[r2SCAN] LaIr2SnP (space group P4/nmm): average interband contribution to Im(ε) in the 800–2500 nm range = 26
[r2SCAN] tetragonal Sc3RhAl2 (space group P4/mmm, tetragonal): average interband contribution to Im(ε) in the 800–2500 nm range = 21
[r2SCAN] tetragonal ZrNi2Ga5 (space group I4/mmm, tetragonal): average interband contribution to Im(ε) in the 800–2500 nm range = 31
[r2SCAN] Au3Al (space group C2/m): average interband contribution to Im(ε) in the 800–2500 nm range = 33
[r2SCAN] orthorhombic Y2RhSi3 (space group Fmmm, orthorhombic): average interband contribution to Im(ε) in the 800–2500 nm range = 25
[r2SCAN] tetragonal LaRhAl4Si2 (space group P4/mmm, tetragonal): average interband contribution to Im(ε) in the 800–2500 nm range = 29
[r2SCAN] tetragonal La2Pd4AuP3 (space group P-4m2, tetragonal): average interband contribution to Im(ε) in the 800–2500 nm range = 25
[r2SCAN] monoclinic HfPd8Ga2 (space group C2/m, monoclinic): average interband contribution to Im(ε) in the 800–2500 nm range = 43